First-principles data

TiO₂(110) (brookite type) with a Fe(110) overlayer was studied in r2SCAN+rVV10 with HSE06 band edges, where its barrier height Φ_Bn equals 0.41 eV.
Within r2SCAN+rVV10 with HSE06 band edges, the tetragonal NbAs(103)/tetragonal ZnCN₂(110) interface (remark: this method failed a lab check: a barrier's change between two metals on one substrate) is found to have a barrier height Φ_Bn of 2.88 eV and a barrier height Φ_Bp of 2.04 eV.
Within r2SCAN+rVV10 with HSE06 band edges, the hexagonal Tc(0001)/monoclinic CaGa₄O₇(100) interface (remark: this method failed a lab check: a barrier's change between two metals on one substrate) is found to have a barrier height Φ_Bn of 1.43 eV and a barrier height Φ_Bp of 3.05 eV.
the B2 YAg(111)/tetragonal Cu₂CdSiTe₄(001) interface was studied in r2SCAN+rVV10 with HSE06 band edges (remark: this method failed a lab check: a barrier's change between two metals on one substrate), where its barrier height Φ_Bn equals 0.91 eV and its barrier height Φ_Bp equals 0.23 eV.
Within r2SCAN+rVV10 with HSE06 band edges, the cubic CoGa(110)/tetragonal Cu₂ZnSiTe₄(001) interface (remark: this method failed a lab check: a barrier's change between two metals on one substrate) is found to have a barrier height Φ_Bn of 0.15 eV and a barrier height Φ_Bp of 0.73 eV.
Within r2SCAN+rVV10 with HSE06 band edges, the cubic Ca(110)/rhombohedral LaAlO₃(10-14) interface (remark: this method failed a lab check: a barrier's change between two metals on one substrate) is found to have a barrier height Φ_Bn of 0.83 eV and a barrier height Φ_Bp of 4.41 eV.
Within r2SCAN with HSE06 band edges, IrGa on a BP(001) substrate (remark: this method failed its lab check) is found to have a barrier height Φ_Bn of 1.28 eV and a barrier height Φ_Bp of 0.67 eV.
the hexagonal WN(0001)/hexagonal CdS(0001)A interface was studied in r2SCAN+rVV10 with HSE06 band edges (remark: this method failed a lab check: a barrier's change between two metals on one substrate), where its barrier height Φ_Bn equals 0.33 eV and its barrier height Φ_Bp equals 1.86 eV.
an amorphous Tm₀.₆Ta₀.₄O₁.₉/GaN stack was studied in r2SCAN with hybrid band edges (remark: a learned potential made the glass; this method failed a lab check: barrier for electrons; 4f levels left out), where its CBO (barrier for electrons) equals 1.785 eV.
Fm-3m CoSi2(111) on C2/m In2Si2O7(110) was studied in r2SCAN+rVV10 with HSE06 band edges (remark: this method failed a lab check: a barrier's change between two metals on one substrate), where its barrier height Φ_Bn equals 0.25 eV and its barrier height Φ_Bp equals 4.53 eV.
Within r2SCAN+rVV10 with HSE06 band edges, the C49 ZrSi₂(021)/rhombohedral CaCN₂(01-12) interface (remark: this method failed a lab check: a barrier's change between two metals on one substrate) is found to have a barrier height Φ_Bn of 2.62 eV and a barrier height Φ_Bp of 2.23 eV.
Within r2SCAN with HSE06 band edges, Ti₂AlN on a Ge(110) substrate (remark: this method failed its lab check) is found to have a barrier height Φ_Bn of 0.31 eV and a barrier height Φ_Bp of 0.35 eV.
an amorphous GeO₂/InAlAs₂ stack was studied in r2SCAN with hybrid band edges (remark: a learned potential made the glass; this method failed its lab check), where its CBO (barrier for electrons) equals 0.67 eV and its VBO (barrier for holes) equals 4.614 eV.
Within r2SCAN+rVV10 with HSE06 band edges, Sr-ended orthorhombic perovskite-structured SrZrO₃(101) with an Ag(111) overlayer is found to have a barrier height Φ_Bn of 2.48 eV.
the hexagonal MnAs(10-10)/tetragonal Cu₂CdGeSe₄(001) interface was studied in r2SCAN+rVV10 with HSE06 band edges (remark: this method failed a lab check: a barrier's change between two metals on one substrate), where its barrier height Φ_Bn equals 0.41 eV and its barrier height Φ_Bp equals 0.42 eV.
PtGe₂ on a H-terminated diamond(110) substrate was studied in r2SCAN with HSE06 band edges (remark: this method failed its lab check), where its barrier height Φ_Bn equals 4.95 eV and its barrier height Φ_Bp equals 0.35 eV.